free-standing (101) slab of tetragonal (P42/nmc) Hf0.5Zr0.5O2 with 6 cation layers, indices on the 3.6×3.6×5.2 Å cell, Hf/Zr in alternate planes, no passivation, 1 Mg_Hf and 1 V_O per 45 Å² supercell, dopants in the top cation layer by r²SCAN+rVV10 (remark: this method missed its lab check; the doped film is only metastable; includes the doped film's leaving its phase with the dopants in the middle) -> dopant segregation energy referenced to the mid-film site, negative when segregation is favored -0.229 eV per Mg